Simulation summary

[DFT-PBEsol] RhTa (P4/mmm): mean density of states in a window of roughly ±0.4 eV centred on EF = 0.764 states/eV per atom
[EV93] TiLa2CaO6 (R3) (remark: doubtful): conduction-band effective mass = 3.34 mₑ
[B1WC] Al4InNAs4 (R3m): calculated direct gap Eg,dir = 0.563 eV
[HSEsol+SOC] AuBaSiGe2 (I4mm): volume per atom = 21.0 Å^3/atom
[TPSS] Au3Pt (P4/mmm): ΔHf = 0.02 eV atom⁻¹
[DFT-PBEsol] Sn4AuCo (P4/mmm): elastic stiffness constant C33 = 130.2 GPa, elastic stiffness constant C44 = 19.46 GPa, Drude ħω_p (rms average over x, y and z) = 4.978 eV, intraband plasma frequency ωp (E ∥ ab) = 4.907 eV, intraband plasma frequency ωp (E ∥ c) = 5.117 eV, orientationally averaged ρλ figure of merit = 14.71 10⁻¹⁶ Ω m²
[rVV10] GaCl2Br (C2/m), at 4.5 GPa: minimum optical phonon frequency ω_min at the Γ point (imaginary modes negative) = -34.82 cm^-1
[DFT-HSE06] Al3In5Sb8 (Cm): density = 5.161 g cm⁻³, mean nearest-neighbor separation = 2.732 Å, lattice constant a = 29.67 Å, lattice parameter b = 4.524 Å, unit cell dimension c = 7.841 Å, angle between the a and c axes of the conventional cell = 95.11 degrees
[WC] SnCdSeTe (R3m), on the lattice of CdZnSeTe (remark: doubtful: a control may not isolate what it is meant to, or may not be quite as described): mean density of states in a window of roughly ±0.2 eV centred on EF = 0.566 states/eV per atom, avg. Fermi velocity vF = 5.014 10⁵ m/s
[DFT-r2SCAN] CrAsSiO (P4/nmm): lattice constant a = 4.080 Å, unit cell dimension c = 8.784 Å, density = 3.885 g cm⁻³, mean nearest-neighbor separation = 2.251 Å
[PBEsol+D3(BJ)] Ag5Ba (F-43m): mean density of states in a window of roughly ±0.2 eV centred on EF = 0.635 states/eV per atom
[DFT-r2SCAN] NbNi2Cu (P4/mmm), on the lattice of NbIr2Cu: total magnetic moment per atom = 0.50 μB/atom